Computed values

We ran r2SCAN on scandium magnesium silicide (Sc2MgSi2) (No. 127) and found that its shear modulus is 71 GPa and its modulus of elasticity in tension is 169 GPa.

We ran r2SCAN on Na2ZrTeO6 (R-3) and found that its formation energy is -2.24 eV atom⁻¹.

We ran r2SCAN on a (321)-oriented cubic niobium-tin surface and found that its γ_surf is 2.11 J/m².

We ran r2SCAN on a (100)-oriented sillenite-type Bi12AlO20 surface and found that its γ_surf is 0.49 J/m².

When lanthanum niobium nitride (LaNbN2) (No. 166) is calculated with r2SCAN, the ρ_calc is 7.97 g/cm3, the formation energy with respect to competing phases is 104 meV per atom, the cohesive energy is 6.34 eV atom⁻¹ and the N(E_F) is 0.45 per eV per atom.

When titanium niobium nitride (TiNbN2) (No. 194) is calculated with r2SCAN (remark: the magnetic order is undecided), the net spin moment is 0.04 μB/atom.

We ran r2SCAN on ZnTi6N4 (P-3m1) and found that its mean atomic volume is 11.5 Å³/atom.

When the (011) surface plane of cesium yttrium cadmium selenide (CsYCdSe3) (No. 63) is calculated with r2SCAN+rVV10, the γ_surf is 0.49 J/m².

We ran r2SCAN on lanthanum gadolinium oxide (LaGdO2) (No. 166) and found that its net spin moment is 0.00 μB/atom.

When Cu2GaAlSeS3 (No. 1) is calculated with HSE06 with spin-orbit coupling where it matters, averaged at 300 K, over all directions, the average hole effective mass (HSE06) is 0.82 m_0.

When the (22-1) surface plane of magnesium titanium tin oxide (Mg16Ti7SnO32) (No. 5) is calculated with r2SCAN, the γ_surf is 1.26 J/m².

When samarium manganese rhodium oxide (Sm2MnRhO6) (No. 14) is calculated with HSE06 (remark: 4f levels left out), the calculated bandgap energy is 2.11 eV.